PW91 gives a (111) film of Co (cobalt) (≈8-Å-thick layer) a density of states N(E) averaged over approximately EF ± 0.2 eV of 0.758 states/eV per atom, a near-EF spin polarization of -60.46 % and a maximum atom-resolved spin moment of 1.749 Bohr magnetons. PBEsol gives HfPtGe2 [Pmn2_1] a density of states N(E) averaged over approximately EF ± 0.2 eV of 0.390 states/eV per atom. r2SCAN gives the (010) surface of TaNb2CN2 [Imm2] (4.4 Å film) a density of states N(E) averaged over approximately EF ± 0.2 eV of 0.319 states/eV per atom. PBEsol predicts that the (010) facet of FeB-type zirconium monosilicide (9.4 Å thick) has a density of states N(E) averaged over approximately EF ± 0.2 eV of 0.390 states/eV per atom. LDA predicts that a (001) film of TiRuGe (ca. 12 Å thick, in the ordered crystal's own setting, outermost Ti sites occupied by Ta) has a density of states N(E) averaged over approximately EF ± 0.2 eV of 0.604 states/eV per atom. PBE predicts that the (110) facet of NaLiGaH2 [I4mm] (8.5 Å thick) has a density of states N(E) averaged over approximately EF ± 0.2 eV of 0.104 states/eV per atom. optB88-vdW gives NbSiC2 [P3m1] a density of states N(E) averaged over approximately EF ± 0.2 eV of 0.253 states/eV per atom. PBE predicts that the (11-20) facet of AlIr [R-3m] (5.6 Å thick) (remark: doubtful) has a density of states N(E) averaged over approximately EF ± 0.2 eV of 0.896 states/eV per atom. LDA predicts that the (001) facet of MgCuAl2 [Cmcm] (7.1 Å thick) has a density of states N(E) averaged over approximately EF ± 0.2 eV of 0.498 states/eV per atom. PBEsol predicts that the (010) facet of PtCu5 [Cmmm] (5.4 Å thick) (remark: doubtful: the k-mesh, or the interpolation on it, may be too coarse) has a density of states N(E) averaged over approximately EF ± 0.2 eV of 0.256 states/eV per atom. r2SCAN gives the (110) facet of Li2IrGa [F-43m] (6.3 Å thick) a density of states N(E) averaged over approximately EF ± 0.2 eV of 0.216 states/eV per atom. r2SCAN gives the (110) surface of Ni2GaAl [Fm-3m] (4.1 Å film) a density of states N(E) averaged over approximately EF ± 0.2 eV of 0.709 states/eV per atom. PBEsol predicts that a (111) film of Zr (about 10 Å thick, with Ta for the outermost Zr) has a density of states N(E) averaged over approximately EF ± 0.2 eV of 1.761 states/eV per atom. PBEsol gives the (111) surface of Sn [Fm-3m] (8.2 Å film) a density of states N(E) averaged over approximately EF ± 0.2 eV of 0.570 states/eV per atom. PBE gives the (110) facet of LaIrP [I4_1md] (7.3 Å thick) a density of states N(E) averaged over approximately EF ± 0.2 eV of 0.497 states/eV per atom. PBE predicts that the (10-11) facet of Ge2Sn [P-3m1] (d_slab = 3.5 Å, hydrogen termination) (remark: doubtful) has a density of states N(E) averaged over approximately EF ± 0.2 eV of 0.025 states/eV per atom.